First-principles data

With optB86b-vdW on r²SCAN geometries, we obtain for dissolved Ga in W2C (P-31m) (rich limits set by the pure elements or spontaneous vacancies, ignoring other compounds) (remark: the same calculation in r2SCAN missed its lab check) an equilibrium activation energy of diffusion by W vacancies, from its most stable site (W-rich) of 4.07 eV and an equilibrium activation energy of diffusion by W vacancies, from its most stable site (C-rich) of 3.99 eV.